DFT results

Within DFT-HSE06, a (001)-oriented YScN2 surface (No. 141) (9.3 Å film) is found to have an ionization potential of 3.70 eV.